Computed values

r²SCAN predicts that TiRe in Pm-3m has a ratio of absorption cross-section to particle volume for a small sphere suspended in water at wavelengths of 400 to 700 nm of 13 μm²/μm³ and a ratio of absorption cross-section to particle volume for a small sphere suspended in water at wavelengths of 700 to 1350 nm of 5.6 μm²/μm³.
r²SCAN predicts that SrCu3S3 in P63/m has a ratio of absorption cross-section to particle volume for a small sphere suspended in water at wavelengths of 400 to 700 nm of 3.0 μm²/μm³ and a ratio of absorption cross-section to particle volume for a small sphere suspended in water at wavelengths of 700 to 1350 nm of 18 μm²/μm³.
r²SCAN gives orthorhombic La2In3Ga in Pmm2 a ratio of absorption cross-section to particle volume for a small sphere suspended in water at wavelengths of 400 to 700 nm of 15 μm²/μm³ and a ratio of absorption cross-section to particle volume for a small sphere suspended in water at wavelengths of 700 to 1350 nm of 5.0 μm²/μm³.
r²SCAN predicts that tetragonal Y2IrPd in P4/mmm has a ratio of absorption cross-section to particle volume for a small sphere suspended in water at wavelengths of 400 to 700 nm of 24 μm²/μm³ and a ratio of absorption cross-section to particle volume for a small sphere suspended in water at wavelengths of 700 to 1350 nm of 5.9 μm²/μm³.
r²SCAN gives hexagonal InGa4Sn in P6/mmm a ratio of absorption cross-section to particle volume for a small sphere suspended in water at wavelengths of 400 to 700 nm of 5.9 μm²/μm³ and a ratio of absorption cross-section to particle volume for a small sphere suspended in water at wavelengths of 700 to 1350 nm of 2.5 μm²/μm³.
r²SCAN gives tetragonal NiAg2Zn5 in I4/mmm a ratio of absorption cross-section to particle volume for a small sphere suspended in water at wavelengths of 400 to 700 nm of 17 μm²/μm³ and a ratio of absorption cross-section to particle volume for a small sphere suspended in water at wavelengths of 700 to 1350 nm of 3.9 μm²/μm³.
r²SCAN gives tetragonal La2Rh3PtGa4 in P-4m2 a ratio of absorption cross-section to particle volume for a small sphere suspended in water at wavelengths of 400 to 700 nm of 18 μm²/μm³ and a ratio of absorption cross-section to particle volume for a small sphere suspended in water at wavelengths of 700 to 1350 nm of 5.9 μm²/μm³.
r²SCAN predicts that NbVC2 in R-3m has a ratio of absorption cross-section to particle volume for a small sphere suspended in water at wavelengths of 400 to 700 nm of 13 μm²/μm³ and a ratio of absorption cross-section to particle volume for a small sphere suspended in water at wavelengths of 700 to 1350 nm of 6.9 μm²/μm³.
r²SCAN predicts that monoclinic Pd6Cu2Ge in C2/m has a ratio of absorption cross-section to particle volume for a small sphere suspended in water at wavelengths of 400 to 700 nm of 19 μm²/μm³ and a ratio of absorption cross-section to particle volume for a small sphere suspended in water at wavelengths of 700 to 1350 nm of 3.6 μm²/μm³.
r²SCAN+rVV10 predicts that orthorhombic ScTeS in Cmcm has a ratio of absorption cross-section to particle volume for a small sphere suspended in water at wavelengths of 400 to 700 nm of 14 μm²/μm³ and a ratio of absorption cross-section to particle volume for a small sphere suspended in water at wavelengths of 700 to 1350 nm of 7.6 μm²/μm³.
r²SCAN predicts that rhombohedral Ba2Pt6BSb in R-3m has a ratio of absorption cross-section to particle volume for a small sphere suspended in water at wavelengths of 400 to 700 nm of 21 μm²/μm³ and a ratio of absorption cross-section to particle volume for a small sphere suspended in water at wavelengths of 700 to 1350 nm of 5.3 μm²/μm³.
r²SCAN predicts that monoclinic Sc2IrGe in P21/m has a ratio of absorption cross-section to particle volume for a small sphere suspended in water at wavelengths of 400 to 700 nm of 14 μm²/μm³ and a ratio of absorption cross-section to particle volume for a small sphere suspended in water at wavelengths of 700 to 1350 nm of 4.8 μm²/μm³.